Computed values

With DFT-HSE06, we obtain for gadolinium- and cerium-doped Pca2_1 ZrO₂ with the two dopants on 6.25% and 3.12% of the cation sites respectively and 1.56% of the O sites vacant for charge compensation (stress-free, one quasi-random Zr29Gd2CeO63 cell, single domain, axis 1 the long one and 3 along the polarization as counted from fluorite) (remark: not checked against measurements) an elastic tensor component C44 of 79 GPa, an elastic tensor component C55 of 67 GPa and an elastic tensor component C66 of 101 GPa. With DFT-r2SCAN, we obtain for Al-doped polar orthorhombic (Pca2_1) ZrO₂ with Al on 6.25% of cation sites, compensating vacancies on 1.56% and uncompensated vacancies on 1.56% of the O sites (stress-free, one quasi-random Zr30Al2O62 cell, single domain, axis 1 the long one and 3 along the polarization as counted from fluorite) (remark: not checked against measurements) an elastic tensor component C44 of 70 GPa, an elastic tensor component C55 of 49 GPa and an elastic tensor component C66 of 95 GPa. With DFT-r2SCAN, we obtain for polar orthorhombic (Pca21) ZrO2 with Cd on 3.12% of the cation sites and compensating vacancies on 1.56% of the O sites (stress-free, one quasi-random Zr31CdO63 cell, single domain, axis 1 the long one and 3 along the polarization as counted from fluorite) (remark: not checked against measurements) an elastic tensor component C44 of 80 GPa, an elastic tensor component C55 of 76 GPa and an elastic tensor component C66 of 110 GPa. Calculations on polar Pca2₁ Hf₀.₅Zr₀.₅O₂ containing Y on 6.25% of cation sites together with compensating O-site vacancies on 1.56% of O sites ((001) film at 0% biaxial strain, one quasi-random Hf15Zr15Y2O63 cell, single domain, axis 1 the long one and 3 along the polarization as counted from fluorite) with r2SCAN+rVV10 (remark: not checked against measurements) yield an elastic tensor component C44 of 87 GPa, an elastic tensor component C55 of 83 GPa and an elastic tensor component C66 of 118 GPa. With DFT-PBEsol, we obtain for lanthanum- and yttrium-doped Pca2_1 ZrO₂ with the two dopants on 6.25% and 6.25% of the cation sites respectively and 3.12% of the O sites vacant for charge compensation (stress-free, one quasi-random Zr28La2Y2O62 cell, single domain, axis 1 the long one and 3 along the polarization as counted from fluorite) (remark: not checked against measurements; the polar phase is strongly distorted) an elastic tensor component C44 of 50 GPa, an elastic tensor component C55 of 48 GPa and an elastic tensor component C66 of 68 GPa. Calculations on aluminum- and titanium-doped Pca2_1 HfO₂ with the two dopants on 6.25% and 3.12% of the cation sites respectively and 1.56% of the O sites vacant for charge compensation (stress-free, one quasi-random Hf29Al2TiO63 cell, single domain, axis 1 the long one and 3 along the polarization as counted from fluorite) with DFT-r2SCAN (remark: not checked against measurements) yield an elastic tensor component C44 of 73 GPa, an elastic tensor component C55 of 45 GPa and an elastic tensor component C66 of 98 GPa. With DFT-HSE06, we obtain for polar orthorhombic Hf₀.₅Zr₀.₅O₂ (space group Pca2_1) with 3.12% of the cations replaced by Sc and 3.12% by P (stress-free, one quasi-random Hf15Zr15ScPO64 cell, single domain, axis 1 the long one and 3 along the polarization as counted from fluorite) (remark: not checked against measurements) an elastic tensor component C44 of 87 GPa, an elastic tensor component C55 of 71 GPa and an elastic tensor component C66 of 111 GPa. Calculations on polar Pca2₁ HfO₂ containing Co on 3.12% of cation sites together with compensating O-site vacancies on 1.56% of O sites (stress-free, one quasi-random Hf31CoO63 cell, single domain, axis 1 the long one and 3 along the polarization as counted from fluorite) with DFT-HSE06 (remark: not checked against measurements) yield an elastic tensor component C44 of 92 GPa, an elastic tensor component C55 of 82 GPa and an elastic tensor component C66 of 124 GPa. With DFT-r2SCAN, we obtain for polar Pca2₁ Hf₀.₅Zr₀.₅O₂ containing Al on 6.25% of cation sites together with compensating O-site vacancies on 1.56% of O sites ((111) film at -2% biaxial strain, one quasi-random Hf15Zr15Al2O63 cell, single domain, axis 1 the long one and 3 along the polarization as counted from fluorite) (remark: not checked against measurements; the polar phase is strongly distorted) an elastic tensor component C44 of 30 GPa, an elastic tensor component C55 of 43 GPa and an elastic tensor component C66 of 54 GPa. With DFT-r2SCAN, we obtain for polar orthorhombic (Pca21) ZrO2 with Mg on 3.12% of the cation sites and compensating vacancies on 1.56% of the O sites ((111) film at -3% biaxial strain, one quasi-random Zr31MgO63 cell, single domain, axis 1 the long one and 3 along the polarization as counted from fluorite) (remark: not checked against measurements) an elastic tensor component C44 of 82 GPa, an elastic tensor component C55 of 83 GPa and an elastic tensor component C66 of 118 GPa. With DFT-PBEsol, we obtain for polar Pca2₁ HfO₂ containing Ca on 3.12% of cation sites together with compensating O-site vacancies on 1.56% of O sites ((111) film at -1% biaxial strain, one quasi-random Hf31CaO63 cell, single domain, axis 1 the long one and 3 along the polarization as counted from fluorite) (remark: not checked against measurements) an elastic tensor component C44 of 88 GPa, an elastic tensor component C55 of 88 GPa and an elastic tensor component C66 of 125 GPa. With DFT-PBEsol, we obtain for the polar o-phase of HfO₂ (Pca2_1) with Si substituting 3.12% of the cations and 1.56% of the O sites left vacant without charge compensation (stress-free, one quasi-random Hf31SiO63 cell, single domain, axis 1 the long one and 3 along the polarization as counted from fluorite) (remark: not checked against measurements) an elastic tensor component C44 of 89 GPa, an elastic tensor component C55 of 84 GPa and an elastic tensor component C66 of 123 GPa. Calculations on O-deficient orthorhombic Pca2_1 ZrO₂ with uncompensated vacancies on 6.25% of the O sites (stress-free, Zr32O60 cell, single domain, axis 1 the long one and 3 along the polarization as counted from fluorite) with DFT (LDA) (remark: not checked against measurements) yield an elastic tensor component C44 of 85 GPa, an elastic tensor component C55 of 95 GPa and an elastic tensor component C66 of 131 GPa. With DFT-HSE06, we obtain for polar Pca2₁ HfO₂ containing Sb on 18.8% of cation sites together with compensating O-site vacancies on 4.69% of O sites (stress-free, one quasi-random Hf26Sb6O61 cell, single domain, axis 1 the long one and 3 along the polarization as counted from fluorite) (remark: not checked against measurements) an elastic tensor component C44 of 79 GPa, an elastic tensor component C55 of 49 GPa and an elastic tensor component C66 of 93 GPa. Calculations on polar Pca2₁ ZrO₂ containing Pr on 6.25% of cation sites together with compensating O-site vacancies on 1.56% of O sites (stress-free, one quasi-random Zr30Pr2O63 cell, single domain, axis 1 the long one and 3 along the polarization as counted from fluorite) with DFT-HSE06 (remark: not checked against measurements) yield an elastic tensor component C44 of 83 GPa, an elastic tensor component C55 of 68 GPa and an elastic tensor component C66 of 103 GPa. Calculations on polar Pca2₁ ZrO₂ containing Sr on 3.12% of cation sites together with compensating O-site vacancies on 1.56% of O sites ((001) film at -1% biaxial strain, one quasi-random Zr31SrO63 cell, single domain, axis 1 the long one and 3 along the polarization as counted from fluorite) with r2SCAN+rVV10 (remark: not checked against measurements) yield an elastic tensor component C44 of 86 GPa, an elastic tensor component C55 of 87 GPa and an elastic tensor component C66 of 122 GPa.